Calculated properties

Task: estimate the DFT-r2SCAN result for the (111) surface of Ti4Os5Al [P4/mmm].
Answer: work function φ 4.5 eV

Task: estimate the Boltzmann equation in the hybrid HSE06 result for orthorhombic Y$_{2}$TiO$_{5}$ [Pnma].
Answer: fractional contribution of the wave-like channel to κ$_{ph}$ at T = 300 K (BTE, HSE06 force constants) 8.22 %, κ$_{L}$ anisotropy (max/min) at 300 K from the HSE06 phonon BTE 1.69, LTC in the most thermally resistive direction at 300 K from the phonon Boltzmann equation at the HSE06 level 5.77 W/m·K, mean frequency-normalised phonon linewidth at 300 K from HSE06 Boltzmann transport 2.11 %, orientationally averaged κ$_{ph}$ at T = 300 K from the BTE with HSE06 force constants 7.26 W/m·K and orientation-averaged phonon thermal conductivity at 300 K for a crystallite size of 20 nm, calculated with the HSE06 hybrid functional 2.9 W/m·K

Task: estimate the DFT-r2SCAN result for the (100) surface plane of iron rhodium germanide (Fe$_{6}$RhGe) [P4/mmm].
Answer: E$_{surf}$ 2.0 J m⁻²

Q: What does HSE06 with spin-orbit coupling where it matters, at 300 K give for orthorhombic LaInO3 [Pnma]?
A: The m*$_{DOS}$,e (HSE06) is 0.44 m0.